First-principles data

Crystal; Space group; Case; Theory; Remark; Formation energy [eV]; measured
trigonal In3GaAl2As6; No. 156; point defect Vac_Al^{×} (site 2 of 2), 36-atom cell, from the pure elements; DFT (PBEsol); doubtful; 2.89; -
tetragonal Mo3B2; No. 127; point defect H_i^{×}, 30-atom cell, B-rich; PET-OMat-S (machine-learned potential); -; 0.78; -
orthorhombic VSnO4; No. 65; point defect Va_Sn^{×}, 24-atom cell, from the pure elements; DFT-LDA; doubtful: it includes the strain energy of another functional's geometry; 3.16; -
orthorhombic SrAg2; No. 74; point defect Vac_Ag^{×}, 24-atom cell, Ag-rich; MACE-MPA-0 (machine-learned potential); -; 0.73; -
monoclinic WSSe; No. 6; point defect Vac_Se^{×} (site 2 of 4), 24-atom cell, from the pure elements; DFT (PBE); doubtful: it includes the strain energy of another functional's geometry; 2.76; -
YScAlN3; P3m1; neutral N vacancy (next to 3 Al and 3 Y), 24-atom cell, from the pure elements; r2SCAN meta-GGA; doubtful: it includes the strain energy of another functional's geometry; 3.78; -
orthorhombic Pb4SSeTe2; No. 25; point defect S_Se^{×}, 32-atom cell, from the pure elements; DFT (PBEsol); -; 0.03; -
ScTaInC; P63mc; neutral Sc vacancy, under +0.8% of biaxial strain in the (0001) plane, 32-atom cell, from the pure elements; DFT (PBEsol); -; 4.74; -
rhombohedral Ta3CN2; No. 155; point defect Vac_C^{×}, 24-atom cell, from the pure elements; r2SCAN meta-GGA; -; 2.19; -
spinel MgAl2S4; -; point defect Al_Mg^{×}, 28-atom cell, from the pure elements; PET-OMat-S (machine-learned potential); -; 1.49; -
monoclinic ordered Ge0.5Si2.5N4; No. 6; point defect N_i^{×}, 42-atom cell, from the pure elements; SevenNet-0 (machine-learned potential); -; 4.34; -
monoclinic ordered Ge0.8125Si0.1875; No. 8; point defect Li_i^{×}, 32-atom cell, Ge-rich; DFT (PBE); doubtful; 0.10; -
trigonal ZrTiBr3Cl3; No. 157; point defect Vac_Cl^{×}, 24-atom cell, from the pure elements; SevenNet-l3i5 (machine-learned potential); doubtful: it includes the strain energy of another functional's geometry; 2.99; -
trigonal Zr2S2SeTe; No. 156; point defect Se_Te^{×}, 24-atom cell, from the pure elements; DFT-LDA; doubtful: it includes the strain energy of another functional's geometry; -0.68; -
tetragonal AlAg; No. 123; point defect Vac_Al^{×} (next to 4 Ag and 8 Al), 24-atom cell, Ag-rich; DFT (PBE); doubtful; 0.61; -
SnSSe; P3m1; neutral Se vacancy (site 2 of 2), 24-atom cell, from the pure elements; revPBE+D3(BJ); doubtful: it includes the strain energy of another functional's geometry; 1.54; -
chalcopyrite AgGaS2; No. 122; point defect Vac_Ag^{×}, 32-atom cell, from the pure elements; RPBE; doubtful: it includes the strain energy of another functional's geometry; 0.50; -
ferroelectric LiTaO3; No. 161; point defect Li_Ta^{×}, 40-atom cell, from the pure elements; revPBE; doubtful: it includes the strain energy of another functional's geometry; 13.36; -
Mg5ZnO6; P-6m2; neutral O vacancy (site 4 of 4), 36-atom cell, from the pure elements; revTPSS; doubtful: it includes the strain energy of another functional's geometry; 4.47; -
monoclinic VW4Ge3Si7; No. 8; point defect Va_Si^{×} (site 6 of 7), 30-atom cell, from the pure elements; DFT (PBE); doubtful: it includes the strain energy of another functional's geometry; 2.47; -
2H-Ag; -; point defect Vac_Ag^{×}, 36-atom cell, from the pure elements; DFT (PBEsol); -; 1.02; Ag (Fm-3m): vacancy formation energy 1.09 eV (near the melting point, equilibrium measurements)
La3Si3Sb; P-6m2; neutral Si-on-Sb antisite, 28-atom cell, from the pure elements; DFT (PBE); doubtful: it includes the strain energy of another functional's geometry; -0.51; -
tetragonal Sr2HfRuO6; No. 87; point defect Vac_Sr^{×}, 30-atom cell, from the pure elements; DFT (PBEsol); doubtful; 6.27; -
monoclinic AgAl6; No. 12; point defect Ag_Al^{×} (next to 2 Ag and 10 Al), 28-atom cell, Al-rich; PET-MAD-S 1.6 (machine-learned potential); -; -0.03; -